AlN (P63mc), ordered alloy with Sc on 1 of 8 Al sites, wurtzite structure, neutral Al7ScN8 cell of symmetry P3m1, in shear on (10-10) along [-12-10], other stresses relaxed
functional: r2SCAN meta-GGA
strain normal to the shear plane at 1.4% shear strain: 0.0 %
strain normal to the shear plane at 3.5% shear strain: 0.1 %
strain normal to the shear plane at 7% shear strain: 0.5 %
strain normal to the shear plane at 10.5% shear strain: 1.1 %
strain normal to the shear plane at 14% shear strain: 1.7 %
strain normal to the shear plane at 17.5% shear strain: 2.4 %